DFT results

crystal; case; theory; lowest Wiberg bond order from Cu to ammonia; maximum Cu-ammine Wiberg bond order; WBI(Cu–OH₂)
[Cu(NH₃)₅(H₂O)]3+ (solvent: water); triplet state, octahedral geometry; ωB97M-V/SMD//B3LYP-D4 with no outer waters; 0.26; 0.35; 0.16